Simulation summary

PET-OMAD-S (machine-learned potential) gives Hg4SSe2Te (I-42m) a highest Γ-point phonon frequency of the simulation cell of 243.9 cm^-1 and an energy per atom referenced to the P-4m2 atomic arrangement of 1.055 meV atom⁻¹.
PBEsol gives Cs4AsI (Imma) a highest Γ-point phonon frequency of the simulation cell of 109.9 cm^-1 and an energy per atom referenced to the R-3m atomic arrangement of -4.930 meV atom⁻¹.